First-principles data

trigonal RuCoNi (space group P3m1), (11-20) facet, 3.9 Å thick layer by DFT (PBE) => D(E) averaged from about 0.2 eV below to about 0.2 eV above EF 1.609 states/eV per atom, spin polarization around the Fermi energy -35.82 %, max. atomic spin moment ms 1.889 μ_B
monoclinic HfTaSe4 (space group C2/m) by PBE+D3(BJ) => D(E) averaged from about 0.2 eV below to about 0.2 eV above EF 0.346 states/eV per atom
orthorhombic SnMoS4 (space group Pmmn), freestanding sheet, 1L by r²SCAN+rVV10 => D(E) averaged from about 0.2 eV below to about 0.2 eV above EF 0.342 states/eV per atom
tetragonal ordered CdS0.5Se0.5 (space group P4/mmm) by revPBE (remark: doubtful) => D(E) averaged from about 0.2 eV below to about 0.2 eV above EF 0.081 states/eV per atom
O1-CoO2 (space group P-3m1), sheet, 1 layer by DFT-LDA => D(E) averaged from about 0.2 eV below to about 0.2 eV above EF 0.798 states/eV per atom, spin polarization around the Fermi energy -67.97 %, max. atomic spin moment ms 0.768 μ_B
orthorhombic AuCuSn8 (space group C222), (010) facet, 11.8 Å thick layer by RPBE (remark: doubtful) => D(E) averaged from about 0.2 eV below to about 0.2 eV above EF 0.547 states/eV per atom
orthorhombic CoNiSi2 (space group Pmn21), (010) facet, 15.5 Å thick layer by DFT (PBEsol) => D(E) averaged from about 0.2 eV below to about 0.2 eV above EF 0.570 states/eV per atom
rhombohedral InCu3O2 (space group R-3m), (0001) facet, 9.8 Å thick layer by DFT (PBEsol) => D(E) averaged from about 0.2 eV below to about 0.2 eV above EF 0.055 states/eV per atom
C49 zirconium disilicide, (001) facet, 7.4 Å thick layer by DFT-LDA => D(E) averaged from about 0.2 eV below to about 0.2 eV above EF 0.406 states/eV per atom
TiMoSi4 (space group F222), (110) surface, 6.1 Å film by r2SCAN meta-GGA => D(E) averaged from about 0.2 eV below to about 0.2 eV above EF 0.546 states/eV per atom
tetragonal Pt2AgZn (space group P4/mmm), (110) facet, 4.0 Å thick layer by DFT (PBEsol) (remark: doubtful) => D(E) averaged from about 0.2 eV below to about 0.2 eV above EF 0.622 states/eV per atom
monoclinic CuAl4 (space group C2/m), (001) facet, 17.8 Å thick layer by PBE+D3 => D(E) averaged from about 0.2 eV below to about 0.2 eV above EF 0.346 states/eV per atom
orthorhombic chromium tantalate (space group Cmmm), (100) facet, 12.9 Å thick layer by vdW-DF-C09 => D(E) averaged from about 0.2 eV below to about 0.2 eV above EF 0.329 states/eV per atom, spin polarization around the Fermi energy 61.31 %, max. atomic spin moment ms 2.734 μ_B
RuNiSi4 (space group P4/mmm) by DFT (PBEsol) => D(E) averaged from about 0.2 eV below to about 0.2 eV above EF 0.344 states/eV per atom
hexagonal LiZn3 (space group P63/mmc) by DFT-LDA => D(E) averaged from about 0.2 eV below to about 0.2 eV above EF 0.267 states/eV per atom
monoclinic Rh2Al9 (space group P21/c), (001) facet, 4.3 Å thick layer by DFT-LDA => D(E) averaged from about 0.2 eV below to about 0.2 eV above EF 0.517 states/eV per atom
rock-salt TiN (space group Fm-3m), (001) surface, 6.3 Å film by DFT (PBE) => D(E) averaged from about 0.2 eV below to about 0.2 eV above EF 0.387 states/eV per atom
ruthenium, (111) thin film, t ≈ 11 Å, outermost Ru atoms replaced with Ir by DFT (PBE) => D(E) averaged from about 0.2 eV below to about 0.2 eV above EF 1.147 states/eV per atom
monoclinic W2MoSi6 (space group C2/m), (100) facet, 15.7 Å thick layer by DFT (PBE) => D(E) averaged from about 0.2 eV below to about 0.2 eV above EF 0.348 states/eV per atom
TiCrN2 (space group P4/mmm), (110) surface, 4.2 Å film by DFT (PBE) => D(E) averaged from about 0.2 eV below to about 0.2 eV above EF 0.404 states/eV per atom, spin polarization around the Fermi energy -5.95 %, max. atomic spin moment ms 2.254 μ_B
RhPd, (110) thin film, ~8 Å thick ({100} of the parent cubic lattice), outermost Pd replaced by Pt by DFT (PBE) => D(E) averaged from about 0.2 eV below to about 0.2 eV above EF 1.957 states/eV per atom
orthorhombic NiCu5 (space group Cmmm), (010) facet, 5.3 Å thick layer by optB88-vdW => D(E) averaged from about 0.2 eV below to about 0.2 eV above EF 0.329 states/eV per atom
orthorhombic PtNiAl2 (space group Pmmm), (110) facet, 4.2 Å thick layer by LDA (VWN) (remark: doubtful) => D(E) averaged from about 0.2 eV below to about 0.2 eV above EF 0.599 states/eV per atom
cubic palladium (space group Fm-3m), (110) facet, 9.7 Å thick layer by DFT (PBE) => D(E) averaged from about 0.2 eV below to about 0.2 eV above EF 2.349 states/eV per atom
monoclinic HfSnSe4 (space group C2/m), freestanding sheet, 1L by DFT-LDA => D(E) averaged from about 0.2 eV below to about 0.2 eV above EF 0.209 states/eV per atom
Al2Cu (space group Immm), (001) surface, 4.1 Å film by DFT (PBE) => D(E) averaged from about 0.2 eV below to about 0.2 eV above EF 0.387 states/eV per atom
Ta2MoCN2 (space group Amm2), (010) surface, 9.1 Å film by DFT (PBEsol) => D(E) averaged from about 0.2 eV below to about 0.2 eV above EF 0.650 states/eV per atom
Re2SiGe (space group P21) by DFT (PBEsol) => D(E) averaged from about 0.2 eV below to about 0.2 eV above EF 0.688 states/eV per atom
TlPb, (11-20) thin film, ~10 Å thick ({110} of the parent cubic lattice), outermost Pb replaced by Cd by DFT-LDA => D(E) averaged from about 0.2 eV below to about 0.2 eV above EF 0.593 states/eV per atom
tetragonal Ir2NiSi6 (space group I4/mmm) by DFT (PBEsol) => D(E) averaged from about 0.2 eV below to about 0.2 eV above EF 0.267 states/eV per atom
tetragonal AgCoAl (space group I4mm), (100) facet, 5.8 Å thick layer by DFT (PBE) => D(E) averaged from about 0.2 eV below to about 0.2 eV above EF 1.101 states/eV per atom
orthorhombic TaNb2WO8 (space group Cmm2), (010) facet, 3.5 Å thick layer by DFT (PBEsol) (remark: doubtful) => D(E) averaged from about 0.2 eV below to about 0.2 eV above EF 0.413 states/eV per atom